Computed values

Mg2CdZnS4 (Cm) | r2SCAN+D4 | mean electron mass 0.24 m_e
InP | RPBE | calculated band gap 0.77 eV; vs measured: band gap 1.34 eV (zinc blende, 300 K)
LiMnAs (P4/nmm) | GGA-PBEsol | volume 14.3 Å³/atom
YHF (F-43m) | GGA-PBE | lattice constant a 5.409 Å | density 4.572 g/cm³ | mean distance to the nearest neighbour 2.342 Å | shortest distance from F to its first shell of neighbours 2.342 Å | longest distance from F to its first shell of neighbours 2.342 Å
MgZrTiO5 (Amm2), shear strain of +4.5% between the [100] and [010] directions | SCAN | calculated band gap 3.38 eV
GeSi5 (C2/m), biaxially strained by +1.2% in the (100) plane | GGA-PBEsol | energy relative to the unstrained cell 3.119 meV/atom | mean in-plane stress, positive in tension 2.043 GPa
WTaSe3Te (P3m1), uniaxial [11-20] strain of -2.4% | DFT-LDA | volume 21.0 Å³/atom
RuNiGa2 (P4/mmm), shear strain of +3% between the [100] and [001] directions | PET-OMat-S (machine-learned potential) | energy relative to the unstrained cell 2.576 meV/atom | shear stress 2.072 GPa